| crystal | symmetry | system | theory | remark | result | experiment |
|---|---|---|---|---|---|---|
| monoclinic ordered InSbTe1.5Se1.5 | #6 | - | r2SCAN+D3(BJ) | doubtful | effective mass of electrons 0.22 m₀ | - |
| zinc-blende CdTe | F-43m | - | LDA | - | hole conductivity effective mass (directional harmonic mean) 0.129 m₀; VRH shear modulus G 15.03 GPa; VRH-averaged elastic modulus E 40.68 GPa; second-order elastic constant C11 58.36 GPa; second-order elastic constant C12 40.21 GPa; second-order elastic constant C44 21.07 GPa | hole mass = 0.63 m_e, shear modulus = 14.2 GPa, Young's modulus = 36.52 GPa (cubic), C11 = 53.51 GPa (zincblende, 298 K), C12 = 36.7 GPa (cubic), C44 = 20.4 GPa (cubic) |
| tetragonal Zr2Pt2GaSb | #122 | - | PET-OMat-S (machine-learned potential) | - | lowest Γ-point phonon frequency excluding acoustic modes (imaginary reported as negative) 97.52 1/cm; directionally averaged lattice thermal conductivity κ_L at room temperature 11.41 W m⁻¹ K⁻¹; basal-plane (⊥ c) lattice thermal conductivity at room temperature 11.79 W m⁻¹ K⁻¹; lattice thermal conductivity in the c direction at room temperature 10.64 W m⁻¹ K⁻¹; average lattice thermal conductivity of the isotopically pure crystal at room temperature 11.65 W m⁻¹ K⁻¹ | - |
| tetragonal MgB2S4 | #87 | - | LDA | - | hole conductivity effective mass (directional harmonic mean) 0.597 m₀ | - |
| rhombohedral ordered Cd0.5Zn0.5Se0.75Te0.25 | #160 | - | HSE06 | - | theoretical electronic band gap 1.3 eV | - |
| tetragonal HfPd2Cu | #139 | - | HISS | - | V/N 15 Å³ per atom | - |
| V4Mo | R-3m | - | PBEsol | - | V/N 13 Å³ per atom | - |
| K4Na2PBi | P-6m2 | - | HSE06 | - | lowest Γ-point phonon frequency excluding acoustic modes (imaginary reported as negative) 48.67 1/cm | - |
| Rb2SeCl4IBr | I4mm | +2.4% biaxial strain in the (110) plane | r2SCANh | - | theoretical electronic band gap 2.5 eV | - |
| Hf2Nb2Cu | I4/mmm | - | PBEsol | - | bulk resistivity at room temperature 30 μΩ·cm | - |
| tetragonal LiZnPSe4 | #82 | - | PBEsol | - | Debye temperature from elastic constants 194.1 K | - |
| ScZnGa5 | P4/mmm | - | SevenNet-0 (machine-learned potential) | - | second-order elastic constant C44 4.58 GPa; Poisson's ratio (Hill) 0.460; longitudinal sound speed in the polycrystalline material 3.294 km/s; transverse elastic wave velocity in the polycrystal 0.897 km/s; Debye temperature from elastic constants 115.8 K | - |
| LiNbO3-type lithium tantalate | - | - | PBEsol | without LO-TO splitting | top zone-centre optical mode 903 1/cm | - |
| trigonal ordered PbSe0.5Te0.5 | #164 | - | r2SCAN | without LO-TO splitting | top zone-centre optical mode 123 1/cm | - |
| tetragonal Zr2Ti2PbSb | #107 | - | r2SCAN | without LO-TO splitting | top zone-centre optical mode 289 1/cm | - |
| tetragonal MoTi5N6 | #123 | lattice parameters set to ZrTi5N6 values | HSE06 | - | D(E) averaged from about 0.4 eV below to about 0.4 eV above E_F 0.396 states/eV per atom | - |
| orthorhombic Ti3MoSi2 | #65 | - | MS1 | - | D(E) averaged from about 0.2 eV below to about 0.2 eV above E_F 0.801 states/eV per atom | - |
| tetragonal yttrium disilicide | - | (110)-plane biaxial strain: +1.5% | HSE06 | - | lowest Γ-point phonon frequency excluding acoustic modes (imaginary reported as negative) 94.48 1/cm | - |
| monoclinic MgAgSe2O6 | #12 | - | r2SCAN-L | - | V/N 15 Å³ per atom | - |
| monoclinic ordered Ag2Si0.5Ge0.5S3 | #8 | - | LDA | doubtful: the gap is so narrow that the bands may be crossed or inverted | theoretical electronic band gap 0.0 eV | - |
| MgCu2SnTe4 | I-42m | - | LDA | - | V/N 29 Å³ per atom | - |
| CuTaN2 | I41/amd | - | r2SCAN | - | ρ 10.31 g/cc; mean nearest-neighbor separation 2.081 angstrom; a-axis lattice constant 4.011 angstrom; unit cell dimension c 10.91 angstrom; mean distance between the copper site and the 6 closest atoms 2.333 angstrom | - |
| trigonal ordered Cd0.5Zn0.5S0.875Se0.125 | #156 | - | r2SCAN+SOC | - | effective mass of electrons 0.16 m₀ | - |
| orthorhombic V5Ag | #65 | - | PET-MAD-S 1.6 (machine-learned potential) | - | VRH shear modulus G 52.93 GPa; VRH-averaged elastic modulus E 143.5 GPa; Poisson's ratio (Hill) 0.355; longitudinal sound speed in the polycrystalline material 5.730 km/s; transverse elastic wave velocity in the polycrystal 2.714 km/s; Debye temperature from elastic constants 377.5 K | - |
| monoclinic K2YBiS4 | #10 | - | LDA | - | V/N 25 Å³ per atom | - |
| monoclinic CuPb2As3 | #9 | - | PET-MAD-S 1.6 (machine-learned potential) | - | VRH shear modulus G 19.37 GPa; VRH-averaged elastic modulus E 51.73 GPa; Poisson's ratio (Hill) 0.335; longitudinal sound speed in the polycrystalline material 3.327 km/s; transverse elastic wave velocity in the polycrystal 1.656 km/s; Debye temperature from elastic constants 183.2 K | - |
| Cs2SiGeH6 | Pm | - | PBEsol | - | V/N 20 Å³ per atom | - |
| tetragonal SnSi6C | #111 | (001)-plane biaxial strain: -1.2% | HSE06 | - | V/N 18 Å³ per atom | - |
| cubic ScCu4Au | #216 | lattice parameters set to ScNi4Au values | r2SCAN | - | lowest Γ-point phonon frequency excluding acoustic modes (imaginary reported as negative) 107.9 1/cm | - |
| rhombohedral ordered AlP0.6As0.2Sb0.2 | #160 | - | r2SCAN | without LO-TO splitting | top zone-centre optical mode 459 1/cm | - |
| CrFe5Ir2N2 | I4/mmm | - | PET-OMat-S (machine-learned potential) | - | bulk modulus B 100 GPa | - |
| rhombohedral BaSeSO6 | #146 | - | r2SCAN+D3(BJ) | - | effective mass of electrons 1.69 m₀ | - |